Calculated properties

| formula | space group | case | functional | remark | result |
|---|---|---|---|---|---|
| Ge3SiC4 | Pm | Ga substituting for Si, 1 in 4 | DFT (PBEsol) | - | ΔE_sub -0.04 eV |
| indium gallium aluminum antimonide (InGaAl₄Sb₆) | Pm | neutral Ga vacancy, 48-atom cell, chemical potentials of the pure elements | r2SCAN meta-GGA | doubtful | defect formation energy 2.49 eV |
| GaAl₂AsSb₂(100) surface | I-4m2 | 6.4 Å thick layer | DFT (PBEsol) | - | surface formation energy 0.68 J/m² |
| NbWGe2Si2 | C2/m | (100) surface, 16.3 Å film | r2SCAN meta-GGA | - | surface formation energy 1.73 J/m² |
| Pd9AgZn2 | P4/mmm | neutral Pd vacancy (site 2 of 4), 48-atom cell | r2SCAN meta-GGA | - | average outward breathing displacement of the defect's nearest neighbours -0.060 Å; largest host-atom relaxation distance 0.126 Å |
| FeCo₄PdPt₅Cu | Pm | - | HSE06 hybrid DFT | doubtful: the cell isn't fully relaxed | magnetic moment per atom 1.22 μB per atom |
| intermetallic Mo₄WAl | C2/m | - | HSE12s | - | volume per atom 15.3 Å³ per atom |
| C15 TaCo₂ | Fd-3m | Ru on the Ta site, sublattice concentration 1/8 | mBEEF | doubtful: it includes the strain energy of another functional's geometry | ΔE_sub -0.05 eV |